Calculated properties

| Compound | System | Functional | Remark | Energy of a shear domain wall (Frenkel-Kontorova model) [eV/nm] | Energy of a tensile domain wall (Frenkel-Kontorova model) [eV/nm] | Width of a tensile domain wall (Frenkel-Kontorova model) [nm] |
|---|---|---|---|---|---|---|
| a parallel bilayer of WSi2N4 sliding from AbBcBbA BcCaCcB to AbBcBbA CaAbAaC stacking | at -4% biaxial strain, sites lettered from the bottom, anions in capitals | r2SCAN+rVV10 | not checked against measurements | 1.574 | 2.731 | 14.72 |
| AbbA BccB-to-AbbA CaaC sliding transition of a parallel GaSe-type AlSe bilayer | sites lettered from the bottom, anions in capitals | rev-vdW-DF2 | not checked against measurements; sensitive to the choice of valence shells | 0.636 | 1.030 | 7.06 |
| bilayer of α-In2Se3-type Al2Se3, upper layer fourfold side up and lower layer fourfold side down, sliding from AbBcA BaCcB to AbBcA CbAaC stacking | sites lettered from the bottom, anions in capitals | rev-vdW-DF2 | not checked against measurements; sensitive to the choice of valence shells | 0.743 | 1.261 | 7.59 |
| bilayer of ZrSSe (S-Zr-Se from the bottom) on ZrSSe (Se-Zr-S from the bottom) sliding from AcB CaB to AcB AbC stacking | sites lettered from the bottom, anions in capitals | optB86b-vdW | not checked against measurements; sensitive to the choice of valence shells | 0.605 | 0.958 | 7.18 |
| a parallel bilayer of GaSe sliding from AbbA BccB to AbbA CaaC stacking | at -2% biaxial strain, sites lettered from the bottom, anions in capitals | r2SCAN+rVV10 | not checked against measurements | 0.667 | 1.110 | 7.98 |